r²SCAN+rVV10 run on PbAs2Te4 (R-3m, no. 166) finished: a = 4.183 angstrom, c lattice constant = 41.18 angstrom, calculated density = 6.926 g/cm^3, nearest-neighbor distance averaged over all atoms = 2.940 angstrom